| Compound | Symmetry | System | Functional | Result |
|---|---|---|---|---|
| MoNb<sub>4</sub>As<sub>4</sub> | I4/m, no. 87 | (210) facet | DFT (PBEsol) | surface energy γ 1.36 J/m^2 |
| Hf<sub>2</sub>GeO<sub>2</sub> | Cmcm, no. 63 | - | r2SCAN meta-GGA | average volume per atom 14.0 Å³/atom |
| TaTi<sub>2</sub>S<sub>5</sub> | Cmcm, no. 63 | - | r2SCAN+rVV10 | magnetic moment per atom 0.00 μB/atom |
| Cu<sub>15</sub>O<sub>20</sub>As<sub>2</sub> | P-1, no. 2 | - | r2SCAN meta-GGA | average volume per atom 10.7 Å³/atom |
| Fe2Ti3N3 | I4/mmm | - | r2SCAN meta-GGA | ΔE<sub>f</sub> -1.40 eV per atom |
| TiZrGe<sub>2</sub>N<sub>5</sub> | P-6m2, no. 187 | - | r2SCAN meta-GGA | mass density 5.48 g/cm3; energy relative to the most stable decomposition products 220 meV/atom; cohesive energy E<sub>c</sub> 5.45 eV per atom; N(E<sub>F</sub>) 0.31 per eV per atom |
| PtO<sub>7</sub>N<sub>2</sub> | P2<sub>1</sub>, no. 4 | - | r2SCAN+rVV10 | calculated smallest valence-to-conduction band separation at the same k-point 2.05 eV |
| Ga<sub>2</sub>In | R-3m, no. 166 | - | the learned potential PET-MAD, at its own relaxed structure and not DFT's | MLIP-relaxed volume 22.01 Å³/atom; MLIP formation energy (MLIP-relaxed structures) 0.063 eV per atom; formation energy with respect to competing phases, with relaxations and energies from the same ML interatomic potential 63 meV/atom |
| Ba<sub>3</sub>B<sub>12</sub>O<sub>2</sub> | I4/mmm, no. 139 | - | r2SCAN meta-GGA | bulk modulus B 123 GPa |
| RuSnBaO<sub>5</sub> | Pbam, no. 55 | - | HSE06 hybrid DFT | highest magnetic moment on any atom 1.15 μB; saturation magnetic polarisation J<sub>s</sub> 0.00 T; lowest energy among non-FM spin configurations, referenced to FM -53 meV per magnetic atom |
| AlTiS3 | Cm | - | r2SCAN+rVV10 | ΔE<sub>f</sub> -1.44 eV per atom |
| HfMg<sub>2</sub>GeO<sub>6</sub> | P2<sub>1</sub>/c, no. 14 | NSP calculation | r2SCAN meta-GGA | mass density 5.41 g/cm3; cohesive energy E<sub>c</sub> 5.94 eV per atom |